1. AlGaNa2O4 in Pc, No. 7: r2SCAN+rVV10 theoretical band-gap energy 4.08 eV
2. UIn7Bi7Ba16RaO48 in P1, No. 1: r2SCANh theoretical band-gap energy 1.74 eV